Calculated properties

| Formula | System | Method | Remark | Result |
|---|---|---|---|---|
| SiO2 in the amorphous state | reaction Si-O + HCl → Si-Cl + H-O of one molecule with one Si-O bond, saddle-point geometry for one typical bond, originally r(Si–O) = 1.61 Å, θ(Si–O–Si) = 158°, CN(attacked Si) = 4 O, CN(leaving O) = 2 Si | r2SCAN+rVV10 | a learned potential made the glass | distance between the attacked Si and the leaving O 1.94 Å; Si–Cl_mol distance at the attacked Si 2.23 Å; distance d(Cl–H) between the molecule's Cl and the H being transferred 2.03 Å; d(O_leaving–H_transferred) 0.99 Å |
| BPSG dielectric containing three boron and two phosphorus atoms per 14 silicon atoms (represented by Si28B6P4O75) | reaction Si-O + HF → Si-F + H-O of one molecule with one Si-O bond, encounter complex before reaction at one typical 1.61 Å bond, first shell of attacked Si: 4 O, of departing O: 2 Si, angle at O 137° | r2SCAN+rVV10 | the glass is a bond-switching model | distance between the attacked Si and the leaving O 1.64 Å; Si–F_mol distance at the attacked Si 3.29 Å; distance d(F–H) between the molecule's F and the H being transferred 0.95 Å; d(O_leaving–H_transferred) 1.68 Å |
| porous organosilicate glass (SiCOH) with a CH3:Si ratio of 2:3 (Si27C18O45H54 model) | reaction Si-O + HBr → Si-Br + H-O of one molecule with one Si-O bond, unreacted molecule next to one representative bond, d(Si–O) = 1.62 Å, ∠Si–O–Si = 141°, attacked Si bound to 3 O + 1 C, leaving O to 2 Si | r2SCAN+rVV10 | the glass is a bond-switching model | distance between the attacked Si and the leaving O 1.64 Å; Si–Br_mol distance at the attacked Si 4.29 Å; distance d(Br–H) between the molecule's Br and the H being transferred 1.44 Å; d(O_leaving–H_transferred) 1.97 Å |
| phosphosilicate glass with one P to eight Si (modelled as Si32P4O74) | reaction Si-O + HBr → Si-Br + H-O of one molecule with one Si-O bond, at one 1.63 Å bond picked for a low transition state, with the attacked Si bonded to 4 O, and the leaving O to 2 Si at an angle of 127° to the bond, in the product | r2SCAN+rVV10 | the glass is a bond-switching model | distance between the attacked Si and the leaving O 2.71 Å; Si–Br_mol distance at the attacked Si 2.25 Å; distance d(Br–H) between the molecule's Br and the H being transferred 2.38 Å; d(O_leaving–H_transferred) 0.97 Å |
| OSG (SiCOH) with one methyl group per three Si atoms (modeled as Si30C10O55H30) | reaction Si-O + HCl → Si-Cl + H-O of one molecule with one Si-O bond, saddle-point geometry for one typical bond, originally r(Si–O) = 1.62 Å, θ(Si–O–Si) = 137°, CN(attacked Si) = 4 O, CN(leaving O) = 2 Si | r2SCAN+rVV10 | the glass is a bond-switching model; the highest of 2 saddles; a higher saddle may lie on the way | distance between the attacked Si and the leaving O 1.99 Å; Si–Cl_mol distance at the attacked Si 2.15 Å; distance d(Cl–H) between the molecule's Cl and the H being transferred 2.76 Å; d(O_leaving–H_transferred) 0.97 Å |